Compound  Symmetry  System  Theory  Remark  Peak thermoelectric power factor per relaxation time at 300 K [×10¹⁰ W/(m K² s)]  Peak thermoelectric power factor per relaxation time at 600 K [×10¹⁰ W/(m K² s)]  Peak thermoelectric power factor per relaxation time at 900 K [×10¹⁰ W/(m K² s)]
KInTe2  I4/mcm  holes  r2SCAN+SOC  The undoped crystal's own electrons and holes change the coefficient by 10 μV/K or more up to 10¹⁸ per cm³ at 900 K, and the second set's often at heavier doping and lower temperature too. Those values hang on the gap, and on giving electrons and holes the same relaxation time. r2SCAN usually makes a gap too narrow. HSE06 gives these bands a gap of 1.58 eV  10  25  37